Calculated properties

HSE06 + spin-orbit coupling predicts that electrons in full-Heusler Fe2TiSi has a Seebeck coefficient at 600 K (doping 1e+18 per cm³) of -769 μV/K, a Seebeck coefficient at 600 K (doping 1e+19 per cm³) of -572 μV/K, a Seebeck coefficient at 600 K (doping 1e+20 per cm³) of -382 μV/K and a Seebeck coefficient at 600 K (doping 1e+21 per cm³) of -229 μV/K. r²SCAN gives ZrAu4 (I4/m) a field gradient Vzz (Au) of -5.38 ×10²¹ V/m² and a field gradient's asymmetry (Au) of 0.03. r2SCAN+U gives Fe3(AsO4)2(O2)4 (P-1) an energy of formation of -0.93 eV/atom. r2SCAN + spin-orbit coupling gives Mn3Sn2Ge (P6/mmm) a magnetic anisotropy constant of 0.54 MJ/m³, a magnetic anisotropy energy of 0.12 meV per magnetic atom and a magnetic anisotropy field of 1.7 T. r²SCAN predicts that Y2RhIrAl4 (Amm2) has a field gradient Vzz (Ir) of -9.62 ×10²¹ V/m², a field gradient's asymmetry (Ir) of 0.64, a quadrupole coupling size (Ir) of 190 MHz and a highest NQR line (Ir) of 101 MHz. r2SCAN+rVV10 with HSE06 band edges gives P63/mmc AuSn(10-11) on F-43m InSb(100) (remark: this method failed a lab check: a barrier's change between two metals on one substrate) a hole barrier of 0.15 eV. r2SCAN + spin-orbit coupling predicts that ScNbFe2 (P4/mmm) has an orbital moments (spins along c, Fe) of 0.023 μB and an orbital moments (spins along a, Fe) of 0.023 μB. r²SCAN predicts that the 197Au Mössbauer spectrum of Hf3Pt2AuZn3 (P-62m) has a quadrupole splitting (Au) of 2.25 mm/s, a field gradient Vzz (Au) of 21.2 ×10²¹ V/m² and a field gradient's asymmetry (Au) of 0.00. r²SCAN gives orthorhombic perovskite SmScO3 an electron polaron mass of 8.4 m_e. r2SCAN + spin-orbit coupling gives MoMn2GaN (P4/mmm) a magnetic anisotropy constant of 0.26 MJ/m³ and a magnetic anisotropy energy of 0.052 meV per magnetic atom. r2SCAN with HSE06 band edges predicts that a Br atom occupying an O lattice site in beta-Ga2O3 (4i site at (0.16, 0, 0.61), under the growth conditions most favorable for the defect) (remark: further charges may be stable) has a formation energy with Fermi level in mid gap of 1.05 eV. r2SCAN + spin-orbit coupling gives ThCo2As2 (P4/nmm) a magnetic anisotropy constant of -0.31 MJ/m³ and a magnetic anisotropy energy of -0.16 meV per magnetic atom.